{"compound": "Rh2TiAl", "space_group": "I4/mmm", "method": "DFT (r2SCAN)", "electrons per atom (filled shells, Rh 4d)": 8.4, "band centre from the Fermi level (filled shells, Rh 4d) [eV]": -3.45, "electrons per atom (filled shells, Ti 3d)": 2.7, "band centre from the Fermi level (filled shells, Ti 3d) [eV]": -3.05, "electrons per atom (filled shells, Al 3p)": 2.3, "band centre from the Fermi level (filled shells, Al 3p) [eV]": -3.95}
{"compound": "Sr3Ga2Ge2", "space_group": "C2/m", "method": "DFT (r2SCAN)", "electrons per atom (filled shells, Ge 4p)": 3.5, "band centre from the Fermi level (filled shells, Ge 4p) [eV]": -1.87}
{"compound": "ZnMn2(PO4)2", "space_group": "C2/c", "method": "r2SCAN+U", "electrons per atom (filled shells, O 2p)": 5.1, "band centre from the valence band top (filled shells, O 2p) [eV]": -4.21}
{"compound": "C24H30Cd2N2O10", "space_group": "P-1", "method": "r2SCAN+rVV10", "electrons per atom (filled shells, N 2p)": 3.9, "band centre from the valence band top (filled shells, N 2p) [eV]": -4.82, "electrons per atom (filled shells, H 1s)": 0.6, "band centre from the valence band top (filled shells, H 1s) [eV]": -5.38, "electrons per atom (filled shells, Cd 4d)": 10, "band centre from the valence band top (filled shells, Cd 4d) [eV]": -6.52}
{"compound": "Zr3AlN", "space_group": "Cmcm", "method": "DFT (r2SCAN)", "electrons per atom (filled shells, Zr 4d)": 2.9, "band centre from the Fermi level (filled shells, Zr 4d) [eV]": -1.99, "electrons per atom (filled shells, Al 3p)": 2.4, "band centre from the Fermi level (filled shells, Al 3p) [eV]": -1.95, "electrons per atom (filled shells, N 2p)": 4.0, "band centre from the Fermi level (filled shells, N 2p) [eV]": -4.78}
{"compound": "La2Ni2Al", "space_group": "C2/c", "method": "DFT (r2SCAN)", "electrons per atom (filled shells, Al 3p)": 2.2, "band centre from the Fermi level (filled shells, Al 3p) [eV]": -2.16}
{"compound": "AgFeS2", "space_group": "I-42d", "method": "DFT (r2SCAN)", "electrons per atom (filled shells, Ag 4d)": 9.8, "band centre from the valence band top (filled shells, Ag 4d) [eV]": -3.23, "electrons per atom (filled shells, Fe 3d)": 6.2, "band centre from the valence band top (filled shells, Fe 3d) [eV]": -3.77, "electrons per atom (filled shells, S 3p)": 4.9, "band centre from the valence band top (filled shells, S 3p) [eV]": -3.15}
{"compound": "Sr4Ag2Zn", "space_group": "R-3m", "method": "DFT (r2SCAN)", "electrons per atom (filled shells, Ag 4d)": 9.9, "band centre from the Fermi level (filled shells, Ag 4d) [eV]": -4.89, "electrons per atom (filled shells, Zn 3d)": 10, "band centre from the Fermi level (filled shells, Zn 3d) [eV]": -7.16}